With MACE-MPA-0 (machine-learned potential), we obtain for ScTaV2Re2 (Imm2) a ΔH_f of -0.20 eV per atom.